Calculated properties

Ta4NbSi3 in I4/mcm
functional: DFT-r2SCAN
formation enthalpy: -0.63 eV per atom

Pd8Bi2Sb in C2/m, (51-1) surface
functional: the study of adsorption in HSE06+D4 (starting from r2SCAN's structures)
adsorption energy ΔE_S calculated with HSE06+D4: -1.529 eV

GdScO3 in Ibca
functional: DFT-r2SCAN
G-modulus: 68 GPa
elastic modulus: 178 GPa

Cu8Mg4Ge4SbTe15 in Cm, (100) surface
functional: DFT-r2SCAN
specific surface energy: 0.34 J m-2